Computed values

Task: estimate the HSE06 ΔSCF result for a C atom (bonded to 4 Si at 1.80 to 1.91 Å; 1.8 Å from the defect's centre; 0.3 Å into the 4H-SiC from the interface) at a Si dangling bond (backed by three C) (charge +1; 0.6 Å into the 4H-SiC from the interface) in a stack of SiO₂ on a 4H-SiC(1-100) substrate (remark: atoms' shifts narrowly missed their lab check; one small model of the interface).
Answer: C 1s core-level shift relative to the same atom in the defect-free structure 1.06 eV